DFT results

Sb4AlNAs4 (I-4) was studied in r2SCAN, where its volume equals 24.9 Å³ per atom.
Within r2SCAN, Zn2SnO4 (Cmmm) is found to have a volume of 11.8 Å³ per atom.
Na2HgSiSe4 (I-42m) was studied in HSE06, where its lowest optical phonon at the zone centre (negative if imaginary) equals 32.60 cm⁻¹.
CoAl2 (P4/mmm) was studied in r2SCAN, where its volume equals 14.6 Å³ per atom.
Within HSE06, InGaAl2P2Sb2 (Pm) is found to have a computed band gap of 0.83 eV.
Within r2SCAN, cristobalite-type AlPO4 (I-4) (+2.25% uniaxial strain along [100]) is found to have a lowest optical phonon at the zone centre (negative if imaginary) of 107.2 cm⁻¹.
Within HSE12s, Y2ZrNiCu2Al3 (Amm2) is found to have a volume of 18.1 Å³ per atom.
AsOCl (P4/nmm) was studied in SevenNet-0+D3(BJ) (machine-learned potential) (remark: without LO-TO splitting), where its top optical phonon equals 513 cm⁻¹.
Au2CuPS4 (I-4) was studied in r2SCAN, where its energy of formation equals -0.13 eV per atom.
La2Se3 (P2_1/m) was studied in PBEsol, where its energy of formation equals -1.96 eV per atom. In experiments on La2Se3 (I-43d), the formation enthalpy is -933.5 kJ/mol.
Zr6InZn (Pm-3) was studied in PBEsol (remark: without LO-TO splitting), where its top optical phonon equals 247 cm⁻¹.
Ti2Pt2GePb (R3m) was studied in rev-vdW-DF2, where its energy of formation equals -0.61 eV per atom.
CsBeP (P6_3/mmc) was studied in PBEsol (remark: doubtful: the gap is so narrow that the bands may be inverted), where its hole mass (harmonic mean over directions) equals 0.412 m_e.
Cs2VI3F (Immm) was studied in HSE06, where its lattice constant a equals 4.306 Å, its lattice constant b equals 6.169 Å, its lattice constant c equals 19.80 Å, its density equals 4.522 g/cm³, its mean distance to the nearest neighbour equals 2.952 Å and its shortest distance from V to its first shell of neighbours equals 2.153 Å.
Within r2SCAN+D3(BJ), hexagonal Sb2Te is found to have a lowest optical phonon at the zone centre (negative if imaginary) of 24.22 cm⁻¹.
Within r2SCAN, Bi2VSbO8 (I-4) (remark: doubtful: two programs disagree under PBEsol) is found to have a mean electron mass of 2.29 electron masses.